Calculated properties

Compound  Space group  System  Method  Remark  Result
O(2×2)/Ru(0001) surface with hcp-site O at 1/4 ML coverage  -  O atom (bonded to H and C; donating an H bond to O) of intact adsorbed EtCOOH, adsorbed at an areal density of 0.99/nm²  RPBE ΔSCF on r²SCAN+rVV10 geometries  not checked against measurements  core-level O 1s binding-energy shift (relative to O bonded to H and C in gaseous EtCOOH, after adding the adsorbate-free surface's work function) -1.64 eV
monoclinic hafnia  #14  aluminum dopant on a hafnium site, charge 0, spin 1/2, about C1 symmetry, nucleus: Hf with 7 O at 2.03 to 2.29 Å, 2.29 Å from the atom with the most spin  r²SCAN on HSE06 geometries  a lower, rearranged state exists; the isotropic part lacks core polarization  isotropic ¹⁷⁷Hf hyperfine coupling a -14.9 MHz; axial ¹⁷⁷Hf hyperfine coupling b (A∥ = a + 2b) -0.76 MHz
MeOH adsorbed on bare CoSi2(111), ending in a Si-Co-Si trilayer  -  associative (non-dissociative) adsorption at 0.91 nm⁻²  r²SCAN+rVV10  -  net Bader charge on the adsorbate -0.05 e; work function change on adsorption -1.07 eV
underdense amorphous InGaZnO4 of density 5.24 g/cm³  -  O atom (bonded to 2 In and 1 Ga at 1.82 to 2.15 Å), pristine, quenched model 4  r²SCAN with semicore states  such values missed their lab check; a learned potential made the glass  quadrupole coupling C_Q of ¹⁷O 5.15 MHz